Cd2PbSe2Te [P3m1] (on the lattice of Cd2HgSe2Te) was studied in HSE, where its strong-absorption onset (α = 10 μm⁻¹) equals 2.264 eV, its spectral reflectance at 589 nm equals 27.68 %, its refractive index at 589 nm equals 3.170, its imaginary part of the refractive index at 589 nm equals 0.378, its refractive index at 193 nm equals 1.464 and its imaginary part of the refractive index at 193 nm equals 1.827.